{"formula": "Sb₂S₃ (antimony trisulfide)", "case": "two-dimensional (2D) nanosheet", "xc": "HSE06+D3(BJ)", "calculated widest gap near the Fermi level [eV]": 1.826, "calculated gap between filled and empty levels [eV]": 1.826}
{"formula": "BaCu₂As₂", "sg": "I4/mmm, tetragonal", "case": "(101) facet, thickness t = 11.8 Å", "xc": "optB88-vdW", "remark": "doubtful: it includes the strain energy of another functional's geometry", "surface energy [J/m2]": 0.76}
{"formula": "MnIn₂O₄", "sg": "I4₁/amd, tetragonal", "case": "nitrogen incorporated on the oxygen sublattice (NO), 1 of 16 replaced", "xc": "r²SCAN", "net spin moment of the cell [μB]": 1, "largest spin moment on one atom [μB]": 4.077}
{"formula": "SrCaSbI", "sg": "P4/mmm, tetragonal", "case": "(110) facet, thickness t = 16.5 Å", "xc": "WC", "remark": "doubtful: it includes the strain energy of another functional's geometry", "surface energy [J/m2]": 0.27}
{"formula": "Li", "case": "(11-20) film, about 8 Å thick, with Y for the outermost Li", "xc": "GGA-PBE", "work function [eV]": 3.10}
{"formula": "YFe₂Si₂", "sg": "I4/mmm, tetragonal", "xc": "SevenNet-0 (machine-learned potential)", "formation energy [eV/atom]": -0.73}
{"formula": "PdNiGeSi", "sg": "Pmc2₁, orthorhombic", "xc": "GGA-PBEsol", "formation energy [eV/atom]": -0.50}
{"formula": "CdZnGe₂O₆", "sg": "R3, rhombohedral", "case": "neutral vacant germanium site (VGe) (site 2 of 2), 40-atom host supercell", "xc": "GGA-PBEsol", "net spin moment of the cell [μB]": 4.001, "largest spin moment on one atom [μB]": 0.424}